When Mn$_{4}$Ni$_{5}$ (space group I4/mmm) (+3% isotropic strain within the (001) plane) is calculated with GAM (remark: not the ground state), the magnetic moment per atom is 1.9 Bohr magnetons per atom.